DFT results

r²SCAN+rVV10 gives the etch step (*O)2SiF2 + HF(g) + H2O(g) → (*O)SiF3 + *OH + H2O(g) (HF breaking the Si-O back bond, with H2O as the proton's relay; once the site has reacted with 1 HF) on a-SiO2 (1.4 free OH nm⁻²) (site: Si, initial bonds: F 1.58 Å, F 1.58 Å, O 1.59 Å, O 1.61 Å, bond broken: 1.61 Å, cell area: 1.45 nm²) (remark: not checked against measurements; one patch of a glass that a learned potential made; one site of one small amorphous model; the surface is metastable, as it has a lower form) a ΔE_ads of the co-adsorbed reactant pair (negative if favorable) of -1.34 eV and an energy of reaction from infinitely separated reactants to surface-bound products prior to desorption of -1.50 eV.